Calculated properties

FeGa2Al6 in P-62m | r2SCAN+SOC | total magnetic moment per atom 0.05 Bohr magnetons per atom
PuSb in Fm-3m, (001) surface, 15.3 Å film | PBEsol+SOC | total magnetic moment per atom 2.34 Bohr magnetons per atom
FeGeOSe in Pca2$_{1}$, no. 29 | HSE06 (remark: not the ground state) | total magnetic moment per atom 1.00 Bohr magnetons per atom
BaIrSbO$_{6}$(11$\bar{2}$0) surface in P312, no. 149, 10.6 Å thick film | BLYP | total magnetic moment per atom 0.11 Bohr magnetons per atom
MgCo$_{4}$Ga$_{3}$(11$\bar{2}$0) surface in R$\bar{3}$m, no. 166, 4.0 Å thick film | PBEsol | total magnetic moment per atom 0.52 Bohr magnetons per atom
Y3Co2Ni in P4/mmm | HSE12s | total magnetic moment per atom 0.27 Bohr magnetons per atom
Rb$_{3}$TiCl$_{6}$ in R$\bar{3}$, no. 148 | HISS | total magnetic moment per atom 0.10 Bohr magnetons per atom
Co$_{2}$NiAl(100) surface in I$\bar{4}$m2, no. 119, 5.4 Å thick film | LDA | total magnetic moment per atom 0.69 Bohr magnetons per atom
CsCrSe$_{2}$(11$\bar{2}$0) surface in R$\bar{3}$m, no. 166, 9.6 Å thick film | LDA | total magnetic moment per atom 0.75 Bohr magnetons per atom
CoCu$_{4}$ in R$\bar{3}$m, no. 166 | PBEsol | total magnetic moment per atom 0.30 Bohr magnetons per atom
LiRaFeF$_{6}$(11$\bar{2}$0) surface in P312, no. 149, 8.0 Å thick film | EV93 | total magnetic moment per atom 0.56 Bohr magnetons per atom
Ag$_{3}$MnF$_{7}$, thin film exposing the (010) face, around 11 Å in thickness, indices relative to the ordered structure's axes | r²SCAN | total magnetic moment per atom 0.27 Bohr magnetons per atom
Pd$_{2}$Ni(110) surface in Immm, no. 71, 10.8 Å thick film | PBEsol | total magnetic moment per atom 0.52 Bohr magnetons per atom
MgMnCu$_{2}$S$_{4}$(100) surface in I$\bar{4}$2m, no. 121, 10.6 Å thick film | PBEsol | total magnetic moment per atom 0.50 Bohr magnetons per atom
Rh$_{4}$NiZn, thin film exposing the (100) face, approximately 13 Å thick, indexed in the ordered unit cell, with Fe on the outermost Ni sites | PBEsol | total magnetic moment per atom 0.14 Bohr magnetons per atom
CsRbNiCl$_{5}$ in Imm2, no. 44 | mBJ | total magnetic moment per atom 0.12 Bohr magnetons per atom